Simulation summary

ordered V<sub>3</sub>Sn<sub>0.25</sub>Ge<sub>0.75</sub> (Pmmm, orthorhombic), As-for-Ge substitution (site 2 of 2), 1 in 6 by OFR2 => density of states within about 0.4 eV of the Fermi level 1.176 states/eV per atom
ZrCoCuSi<sub>2</sub> (F222, orthorhombic) by BEEF-vdW => density of states within about 0.4 eV of the Fermi level 0.669 states/eV per atom
CdIn2Se4 (I41/amd), Zn substituting for In, 1 in 8 by DFT-PBEsol => density of states within about 0.4 eV of the Fermi level 0.461 states/eV per atom
W<sub>3</sub>Al<sub>8</sub> (C2/m, monoclinic) by HSE03 => density of states within about 0.4 eV of the Fermi level 0.155 states/eV per atom